At the GGA-PBEsol level, LaTaNbRu3 [I4/mmm] shows a bulk modulus K of 170 GPa.
At the rVV10 level, TaPtSe3Te [Cm] shows a bulk modulus K of 40 GPa.